Computed values

an O vacancy near the interface of amorphous Al2O3 on amorphous InGa3Zn2O8, 4.9 Å into the amorphous InGa3Zn2O8 from interface 1, at a site bonded to 1 Ga + 1 In + 1 Zn by HISS (remark: one site in one model; a metastable level in HSE06; the glass itself may hold the carrier; a lower structure may be missing; the same calculation in HSE06 missed its lab check) => Et − Ev (+2/+1), a-InGa3Zn2O8 3.31 eV
Mo(CH2CHCH2)4 (g) + 12 O2 (g) = Mo (s) + 12 CO2 (g) + 10 H2 (g) by RPBE//rev-vdW-DF2 (remark: this method missed its lab check, putting depositions too far uphill) => reaction energy from total electronic energies -47.94 eV, reaction free energy at 200 °C with each gas at 1 bar -54.51 eV, reaction free energy at 300 °C with each gas at 1 bar -55.57 eV, reaction free energy at 400 °C with each gas at 1 bar -56.66 eV
wurtzite gallium nitride (P6_3mc, #186), Cd on the Ga site (Cd_Ga), M_tot = 1 μ_B at q = 0, M_tot = 0 μ_B at q = -1 by DD-r²SCAN + one-dimensional multiphonon theory with HSE06 coupling (remark: from an extrapolated curve; near or past the s-wave limit, so it only shows fast capture; such values missed their lab check badly, and real capture can be far faster) => direct MPE hole capture cross section at room temperature (initial charge -1) 2e-13 cm²
polar o-Hf0.5Zr0.5O2 with 3.12% of the cations replaced by Ti, cell and ions relaxed to zero stress, single Zr16Hf15TiO64 SQS cell, single-domain state, 1 along the long axis, 3 along P measured from the fluorite phase by r2SCAN meta-GGA (remark: not checked against measurements) => piezoelectric modulus d33 -2.0 pm/V, piezoelectric modulus d31 -5.9 pm/V, piezoelectric modulus d32 -2.6 pm/V, piezoelectric modulus d15 -5.5 pm/V, piezoelectric modulus d24 7.2 pm/V, substrate-clamped piezoelectric response d33,f along c -4.20 pm/V
diamond cubic silicon (Fd-3m, #227), substitutional H (H_Si) by DD-RSH-CAM (remark: not converged with the cell's size; this method missed its lab check) => (0/+) donor level above the valence band 0.27 eV, (0/+) donor level below the conduction band 0.81 eV [experimental value: Si (Fd-3m): defect level below the conduction band = 0.164 eV (for H, donor, 0/+ transition, isolated H at bond-centre site, thermal ionisation energy, DLTS), defect level below the conduction band = 0.16 eV (for H, donor, DLTS)]
the gas-phase dissociative ionization e⁻ + C3F8 → i-C3F7⁺ + F + 2 e⁻, parent molecule: octafluoropropane by ωB97M-V//ωB97X-D3(BJ) => thermochemical threshold at 0 K 14.92 eV
monoclinic HfO2 (P21/c), F on O's site, charge +1, on the O site with 3 Hf at 2.04 to 2.14 Å by r2SCAN meta-GGA => net Bader charge of one oxygen atom located 3.0 Å from the centre of the defect -1.35 e, net Bader charge of one oxygen atom located 3.3 Å from the centre of the defect -1.35 e, net Bader charge of one oxygen atom located 3.6 Å from the centre of the defect -1.35 e, net Bader charge of one hafnium atom located 3.6 Å from the centre of the defect 2.65 e, avg. Bader charge (2 O sites, 4.0 Å from defect center) -1.35 e, avg. Bader charge (2 O sites, 4.2 Å from defect center) -1.34 e
amorphous 1:1:4 indium-gallium-zinc oxide, O atom (bonded to 1 In, 1 Ga and 1 Zn; 3.02 Å from the defect) at an O vacancy holding one H (charge +1; as H on metal; the missing O was bonded to 2 Ga and 1 Zn; nearest metals Zn at 1.9 Å, Ga at 1.9 Å, Ga at 1.9 Å, Ga at 3.2 Å and Ga at 3.4 Å) by r2SCAN meta-GGA (remark: such values missed their lab check; a learned potential made the glass) => ¹⁷O quadrupolar coupling constant C_Q -4.26 MHz, quadrupolar asymmetry parameter ηQ 0.33
the gas-phase dissociative ionization e⁻ + WFCl → WF + Cl⁺ + 2 e⁻ by B2GP-PLYP-D3(BJ)//ωB97X-D3(BJ) (remark: not checked against measurements; includes a large, rough spin-orbit shift; a ground state's spin is unsure) => thermochemical threshold at 0 K 17.89 eV
gas-phase dissociative ionization e⁻ + SnF4(NMe3) → SnF3(NMe3)⁺ + F + 2 e⁻ by ωB97M-V//ωB97X-D3(BJ) (remark: not checked against measurements) => thermochemical threshold at 0 K 12.00 eV
clean W(110), reaction Hacac → acac* + H* (by O-H scission; Hacac = acetylacetone (enol)), surface cell area 1.13 nm² by rev-vdW-DF2//r²SCAN+rVV10 (remark: not checked against measurements) => ΔE_rxn (separated reactants → adsorbed products) -3.84 eV
interstitial H in amorphous InGaZnO4 of low density (5.24 g/cm³), Fermi level at the conduction band minimum, against ½H2 by HISS (remark: a learned potential made the glass; not checked against measurements) => sample-to-sample standard deviation of the lowest-energy-site formation energy, charge state +1 0.19 eV, standard deviation across samples of the formation energy at the most stable site in charge state -1 (hydride only for charge -1) 0.25 eV
an O vacancy in amorphous In-Ga-Zn oxide (In:Ga:Zn = 1:3:2), 168-atom sample no. 2 by HISS + transition-state theory with r²SCAN prefactors (remark: a learned potential made the glass; not checked against measurements) => activation energy of the defect diffusion coefficient, charge +2, 100–400 °C 2.23 eV, lg(D0 / cm² s⁻¹), charge state +2, Arrhenius fit over 100–400 °C -0.8
amorphous In-Ga-Zn oxide (In:Ga:Zn = 5:1:6), In atom (bonded to 6 O; 2.49 Å from the defect) at interstitial H (charge +1; as a hydroxyl; nearest metals Zn at 2.4 Å, Zn at 2.4 Å, In at 2.5 Å, Zn at 2.8 Å and In at 2.9 Å) by LAK on r²SCAN geometries (remark: such values missed their lab check, which had only other elements; a learned potential made the glass) => ¹¹⁵In nuclear quadrupole coupling constant (C_Q) 277 MHz
fluorinated wurtzite ZnO(10-10) with 11.9 F/nm², reaction Zn* + F* + Ga(NMe2)3(g) → Zn(NMe2)* + GaF(NMe2)2(g) at a top Zn atom (originally bonded to 4 F and 1 O), 1.34 nm² supercell by r²SCAN+rVV10 (remark: not checked against measurements; the surface is metastable, as it has a lower form) => reaction energy of ligand uptake -0.80 eV
interstitial Rh in amorphous Al2O3, in the +2 charge state, mean over the most stable site of each cell by r2SCAN meta-GGA (remark: a learned potential made the glass) => net Bader charge of Rh 0.91 e, M_tot 1 μ_B
monoclinic HfO2(010) between TiN(001) electrodes with 3.7 more O per nm², Hf atom (bonded to 5 O at 1.94 to 2.27 Å and 1 F at 2.20 Å; bonded to the added F; 3.0 Å into the monoclinic HfO2(010) from the electrode's outer plane) at F on O's site (2.0 Å into the monoclinic HfO2(010) from the electrode's outer plane) in a stack by PBEsol ΔSCF on r²SCAN geometries (remark: atoms' shifts narrowly missed their lab check; one small model of the interface; a final state screened by an electron from the metal, up to 1 eV under the poorly screened one; the frozen core made Hf's shifts 21% too large in test molecules) => Hf 4f binding energy shift with respect to the same atom without the defect 0.17 eV, initial-state Hf 4f binding energy shift relative to the same atom in the defect-free structure 0.22 eV, contribution of final-state screening to the hafnium 4f XPS shift compared with the same atom without the defect -0.05 eV
bare TiN(100), reaction C4H9S* + H2 → BuSH + H* at a full inhibitor layer of butanethiol (bound by BuSH → C4H9S* + ½ H2; 5.6 per nm²), 1.78 nm² cell, gas at 10 Pa by transition-state theory on r²SCAN+rVV10 (remark: this method missed its lab check on layers' densities and losses; a higher saddle may lie on the way; an unconfirmed saddle; the loss may only thin the layer; with estimated vibrations) => common logarithm of the net per-site reaction rate in s⁻¹ at 150 °C, competition from other reactions ignored -7.6, common logarithm of the net per-site reaction rate in s⁻¹ at 250 °C, competition from other reactions ignored -4.4, common logarithm of the net per-site reaction rate in s⁻¹ at 350 °C, competition from other reactions ignored -2.3, common logarithm of the net per-site reaction rate in s⁻¹ at 450 °C, competition from other reactions ignored -1.1
AlB2 (P6/mmm) by RPBE + Boltzmann transport (remark: the same calculation in r2SCAN missed its lab check) => phonon-limited electron mean free path at 295 K along the a axis, calculated as ρλ divided by the phonon-limited resistivity 26.9 nm, c-axis electron mean free path at 295 K, ρλ/ρph 18.8 nm, current-weighted electron mean free path along the a axis at 295 K 29.3 nm, c-axis electron mean free path at 295 K (current-weighted average) 23.7 nm
gas-phase formation of Nb(NH2NH)I4 and HI from NbI5 and N2H4 by protonolysis by CCSD(T)//ωB97X-D3(BJ) (remark: the same calculation in ωB97M-V missed its lab check on transition metals' reaction enthalpies) => ΔH_rxn at 298 K -50.7 kJ/mol
one tantalum atom on an unsupported, defect-free monolayer of 1H-MoTe2 by HSE06+rVV10 on r²SCAN+rVV10 geometries (remark: not checked against measurements; the top is a crossing of two electronic states; a trap on the path costs more to leave; assumes that the spin changes freely) => out-of-plane migration barrier through the layer from the landing site 0.30 eV
the gas-phase dissociative ionization e⁻ + Zr(NMe2)2 → Zr(NMe2)⁺ (rearranged) + NMe2 + 2 e⁻ by B2GP-PLYP-D3(BJ)//ωB97X-D3(BJ) (remark: not checked against measurements; a ground state's spin is unsure) => thermochemical threshold at 0 K 9.52 eV
α-alumina (R-3c, #167), Co hopping between interstitial positions, path: the lowest for long-range travel within one plane, charge +1 by r2SCAN meta-GGA (remark: not checked against measurements) => migration energy barrier 3.01 eV, volume of migration, defined as +∂Em/∂p 5.9 Å³
product complex of the gas-phase ligand exchange Ta((CH3)3CN)(N(CH3)2)3 + AlH3 → TaH((CH3)3CN)(N(CH3)2)2 + AlH2(N(CH3)2), total electron spin 0 by PBE0-D3(BJ)//ωB97X-D3(BJ) (remark: not checked against measurements) => relative enthalpy ΔH at 298 K (isolated reactants taken as zero) -179.4 kJ/mol